DFT results

crystal  system  functional  remark  reaction energy (each species adsorbed separately) [eV]
reaction Ir(CH2CH)(acac)* → Ir(acac)* + CH2CH* on Ir(100)  acac: acetylacetonate  rev-vdW-DF2  this method puts whole depositions too far uphill  -0.27